Calculated properties

Compound, Case, Functional, Remark, Result
SiHCH3* dissociation into CH3* and SiH* on Mo(110), -, harmonic transition-state theory on optB88-vdW//rev-vdW-DF2, the same calculation in rev-vdW-DF2 missed its lab check on barriers, "log10 of the rate constant of the forward reaction in s⁻¹ at 200 °C 1.1; log10 of the rate constant of the forward reaction in s⁻¹ at 300 °C 3.0; log10 of the rate constant of the forward reaction in s⁻¹ at 400 °C 4.3; common logarithm of the rate constant of the back reaction in s⁻¹ per site, at 300 °C and unit coverages 3.5"
reaction Ru(chd)* + O* → Ru* + cyclo[CH(O)CH2CH2CHCHCH]* on Ru(10-15), "chd: 1,3-cyclohexadiene", harmonic transition-state theory on rev-vdW-DF2, "this method missed its lab check on barriers; the barrier may be too low, as DFT didn't follow the whole path; the barrier may be far too high, as the path may not begin at the reactant's lowest pose; only an estimate, as no saddle converged", "log10 of the forward rate coefficient in s⁻¹ per surface site at 200 °C, for unit coverages of the reactants -6.3; log10 of the forward rate coefficient in s⁻¹ per surface site at 300 °C, for unit coverages of the reactants -2.8; log10 of the forward rate coefficient in s⁻¹ per surface site at 400 °C, for unit coverages of the reactants -0.4; common logarithm of the rate constant of the back reaction in s⁻¹ per site, at 300 °C and unit coverages 10.2"
reaction RhO(Cp)* → Rh(Cp)* + O* on Rh(111), -, harmonic transition-state theory on r2SCAN+rVV10//rev-vdW-DF2, the same calculation in rev-vdW-DF2 missed its lab check on barriers; the slab's lower magnetic state isn't used, "log10 of the rate constant of the forward reaction in s⁻¹ at 200 °C 11.6; log10 of the rate constant of the forward reaction in s⁻¹ at 300 °C 11.8; log10 of the rate constant of the forward reaction in s⁻¹ at 400 °C 12.0; common logarithm of the rate constant of the back reaction in s⁻¹ per site, at 300 °C and unit coverages 9.0"
Ir(CO)2* dissociation into Ir(CO)* and CO* on Ir(111), -, harmonic transition-state theory on rev-vdW-DF2, this method missed its lab check on barriers, "log10 of the rate constant of the forward reaction in s⁻¹ at 200 °C 9.3; log10 of the rate constant of the forward reaction in s⁻¹ at 300 °C 9.8; log10 of the rate constant of the forward reaction in s⁻¹ at 400 °C 10.2; common logarithm of the rate constant of the back reaction in s⁻¹ per site, at 300 °C and unit coverages 9.5"